{"compound": "chlorinated monoclinic HfO2(-111), with 9.2 Cl per nm²", "system": "reaction Hf(hfac)* + 3 Cl* → Hf vacancy + HfCl3(hfac)(g) at a top Hf atom (originally bonded to 4 O and 3 Cl), 1.31 nm² cell", "method": "RPBE//r2SCAN+rVV10", "remark": "not checked against measurements; includes the strain of a crowded layer; may include a rearrangement of the surface", "desorption energy of the etching product [eV]": -0.70}
{"compound": "α-AlF3(01-12) + 1 AlF3", "system": "reaction Al(CH3)2* + F* → AlF(CH3)2(g) at the added Al atom (originally bonded to 5 F), simulation cell with a 1.92 nm² cross-section parallel to the surface", "method": "ωB97M-V//r2SCAN+rVV10", "remark": "not checked against measurements", "desorption energy of the etching product [eV]": 2.84}
{"compound": "β-ZrF4(100)", "system": "reaction Zr(CH3CN)* + 4 F* → Zr vacancy + ZrF4(CH3CN)(g) at a top Zr atom (originally bonded to 6 F), 1.54 nm² cell", "method": "r2SCAN+rVV10", "remark": "not checked against measurements", "desorption energy of the etching product [eV]": 4.22}
{"compound": "fluorinated wurtzite ZnO(10-10), with 11.9 F per nm²", "system": "reaction Zn(CH3)* + F* → Zn vacancy + ZnF(CH3)(g) at a top Zn atom (originally bonded to 4 F and 1 O), 1.34 nm² cell", "method": "r2SCAN+rVV10", "remark": "not checked against measurements; the surface is metastable, as it has a lower form", "desorption energy of the etching product [eV]": 1.92}
{"compound": "HfF4(100)", "system": "reaction HfH2* + 2 F* → Hf vacancy + HfH2F2(g) at a top Hf atom (originally bonded to 6 F), 1.52 nm² cell", "method": "HSE06-D3(BJ)//r2SCAN+rVV10", "remark": "not checked against measurements", "desorption energy of the etching product [eV]": 3.31}
{"compound": "amorphous HfF4", "system": "reaction Hf(CO)* + 4 F* → Hf vacancy + HfF4(CO)(g) at a top Hf atom (originally bonded to 6 F), 1.39 nm² cell", "method": "HSE06-D3(BJ)//r2SCAN+rVV10", "remark": "not checked against measurements; one site of one small amorphous model", "desorption energy of the etching product [eV]": 2.89}
{"compound": "α-Al2O3 (0001), clean surface", "system": "reaction Al(Me2amd)3* + 3 H* (on O) → Al vacancy holding 3 H + Al(Me2amd)3(g) (Me2amd = N,N'-dimethylacetamidinate) at a top Al atom (originally bonded to 3 O), simulation cell with a 1.37 nm² cross-section parallel to the surface", "method": "HSE06-D3(BJ)//r2SCAN+rVV10", "remark": "not checked against measurements; a state may be metastable", "desorption energy of the etching product [eV]": 4.53}
{"compound": "ZnF2(110) slab", "system": "reaction Zn(C2H5)2* → Zn vacancy + Zn(C2H5)2(g) at a top Zn atom (originally bonded to 5 F), simulation cell with a 1.65 nm² cross-section parallel to the surface", "method": "ωB97M-V//r2SCAN+rVV10", "remark": "not checked against measurements; a state may be metastable", "desorption energy of the etching product [eV]": 0.69}